| compound | space group | system | functional | remark | result |
|---|---|---|---|---|---|
| LiIrSn<sub>2</sub>O<sub>6</sub> | R3 | keeping the LiIrPb<sub>2</sub>O<sub>6</sub> lattice | r2SCAN | - | average distance from each atom to its closest neighbor 2.086 Å; average Sn-site bond length (6 nearest neighbors) 2.155 Å |
| C<sub>16</sub>H<sub>12</sub>O<sub>2</sub>Se<sub>9</sub> | P-1 | keeping the C<sub>16</sub>H<sub>12</sub>O<sub>2</sub>S<sub>9</sub> lattice | PBEsol+D3(BJ) | - | hole effective mass m<sub>h</sub>* harmonically averaged over directions 1.665 m_0 |
| Hf3AuN | Pm-3m | biaxially strained by -2% in the (110) plane | HSE06 | - | calculated energy gap 0.00 eV |
| Na2CuSnCl6 | R3 | at 2 GPa | r2SCAN | - | relative volume variation -4.995 % |
| FePdS<sub>2</sub> | P-6m2 | uniaxial strain ∥ [0001]: -1% | MACE-MPA-0 (machine-learned potential) | - | energy difference ΔE with respect to the unstrained lattice 1.200 meV per atom; stress along the uniaxial loading direction (positive for tension) -2.533 GPa |
| LuF<sub>3</sub> | P6<sub>3</sub>/mmc | - | LDA | doubtful | hole effective mass m<sub>h</sub>* harmonically averaged over directions 2.333 m_0 |
| RuIrO<sub>4</sub> | Cmmm | uniaxial strain ∥ [010]: +3% | OFR2 | - | atomic volume 10.7 Å³ per atom |
| USi3 | Pm-3m | - | PBEsol+SOC | - | near-Fermi-level density of states (DOS, window half-width ≈ 0.2 eV) 0.887 states/eV per atom |
| Ag<sub>3</sub>Zn<sub>8</sub> | C2/m | - | HISS | - | atomic volume 15.2 Å³ per atom |
| Sn2ZrPbO6 | P4mm | at 2.5 GPa | PBEsol | - | calculated smallest valence-to-conduction band gap at the same k-point 2.269 eV |
| PbNiBiF | P4/nmm | +1.5% uniaxial strain along [001] | LDA | doubtful: the k-mesh, or the interpolation on it, may be too coarse | near-Fermi-level density of states (DOS, window half-width ≈ 0.2 eV) 0.625 states/eV per atom |
| CaLaPd<sub>2</sub>Si<sub>4</sub> | Amm2 | - | r2SCAN | - | bulk modulus K 102 GPa |